Computed values

At the PBEsol on HSE06 geometries level, the mean line of the regular Al atoms inside the Al0.25Ga0.75N in a stack of pseudomorphic Al0.25Ga0.75N/GaN(0001) (remark: one small model of the interface; the alloy is an ordered stand-in; the frozen core made Al's shifts 12% off in test molecules) shows a σ of the initial-state Al 2p core-level shifts over atoms of 0.02 eV. At the PBEsol on r2SCAN geometries level, the mean line of the regular Al atoms 3 to 5.5 Å from the metal in the amorphous Al2O3 in a stack of TaN(001)/a-Al2O3/TaN(001) (+4.8 O/nm²) (remark: one small model of the interface; the stack has a lower, rebuilt form; the frozen core made Al's shifts 12% off in test molecules) shows a σ of the initial-state Al 2p core-level shifts over atoms of 0.35 eV.